Compound  Space group  Case  Functional  Remark  Result
NiGe  -  slab model of the (10-10) surface, roughly 10 Å in thickness, outermost Ni sites occupied by Pd  MGGAC  -  density of states within about 0.2 eV of the Fermi level 0.496 states/eV per atom
CsNaSb (100) surface  I4/mmm  8.2 Å thin film  r²SCAN+rVV10  -  density of states within about 0.2 eV of the Fermi level 0.702 states/eV per atom
Cu5Ge (100) surface  C2/m  15.3 Å thin film  SG4  -  density of states within about 0.2 eV of the Fermi level 0.280 states/eV per atom
NiAgF2 (11-20) surface  R-3m  8.7 Å thin film  GGA-PBEsol  doubtful  density of states within about 0.2 eV of the Fermi level 0.296 states/eV per atom; spin polarisation near the Fermi level -68.26 %
Ca2Ni2Zn (100) surface  Immm  8.2 Å thin film  r²SCAN+rVV10  -  density of states within about 0.2 eV of the Fermi level 0.542 states/eV per atom
AlB2  -  (11-20) film, about 8 Å thick, with Zr for the outermost Al  MS-PBEl  -  density of states within about 0.2 eV of the Fermi level 0.320 states/eV per atom
Sc2ZrN2  R-3m  -  r²SCAN  -  density of states within about 0.2 eV of the Fermi level 0.485 states/eV per atom
Ca2Au2AsSb  P3m1  -  MVS  -  density of states within about 0.2 eV of the Fermi level 0.019 states/eV per atom